Calculated properties

GW (G0W0 from PBE) predicts that Al4Se3S [P3m1] has a calculated lowest direct band-gap energy E_dir of 3.346 eV.
HSE06@PBE gives In2SeS [Cm] a calculated lowest direct band-gap energy E_dir of 1.166 eV.
GGA-PBE gives HfSiO4 [F222] a calculated lowest direct band-gap energy E_dir of 4.811 eV.
HSE predicts that InAlAs2 [P-4m2] (on the lattice of InAlP2) has a calculated lowest direct band-gap energy E_dir of 2.164 eV.
RPBE predicts that SiC [P3m1] has a calculated lowest direct band-gap energy E_dir of 2.918 eV. When SiC (cubic, F-43m) is measured, the smallest direct gap is 6.0 eV (300 K).
r²SCAN gives GaAlN2 [Pmc21] a calculated lowest direct band-gap energy E_dir of 3.558 eV.
GGA-PBEsol predicts that Al2CS [P3m1] has a calculated lowest direct band-gap energy E_dir of 2.222 eV.
HSE06@PBE gives InGaAl2O6 [P-3m1] a calculated lowest direct band-gap energy E_dir of 4.480 eV.
HSE06@PBE predicts that Ga4N3F3 [C2] has a calculated lowest direct band-gap energy E_dir of 2.678 eV.
HSE06@PBE gives Pb3ZrSn2O9 [Pmm2] a calculated lowest direct band-gap energy E_dir of 3.354 eV.
GGA-PBE predicts that Sr6CN2Te [P4/mmm] (remark: doubtful: the gap is so narrow that the bands may be crossed or inverted) has a calculated lowest direct band-gap energy E_dir of 0.129 eV.
LDA gives ScInGa2O6 [P-3m1] (-1% biaxial strain in the (0001) plane) a calculated lowest direct band-gap energy E_dir of 2.299 eV.